DFT results

Task: estimate the rev-vdW-DF2//r2SCAN+rVV10 result for tetraisopropoxohafnium adsorbed on a full inhibitor layer of bis(dimethylamino)dimethylsilane (bound by SiMe2(NMe2)2 + H* → SiC4H12N* + C2H7N; 2.1 per nm²) on a-SiO2 (4.1 OH/nm²) (slab cell with a surface area of 1.45 nm²) (remark: not checked against measurements; one patch of a glass that a learned potential made; the slab has a lower form).
Answer: ΔE_ads for the molecularly adsorbed state (negative = stable) -0.91 eV